Hf3Sn in Pm-3m / r2SCAN meta-GGA / atomic volume 21.5 Å3/atom
InMoOCl₄ in C2, no. 5 / PBEsol+DMFT / maximum dynamically screened moment of a d shell in the paramagnetic state 0.864 Bohr magnetons / largest unscreened (instantaneous) d-shell local moment 1.703 Bohr magnetons
Sn2Ge3C in P3m1, -1.2% biaxial strain in the (10-10) plane / r2SCAN meta-GGA / atomic volume 22.1 Å3/atom
ilmenite nickel titanate in R-3, no. 148, uniaxial strain ε = +4.5% along [1-100] / r2SCAN0 (remark: not the ground state) / largest local magnetic moment (spin contribution) 1.770 Bohr magnetons [experiment: unstrained NiTiO3 (trigonal, R-3): ordered moment = 2.2 μB (for Ni, 4.2 K)]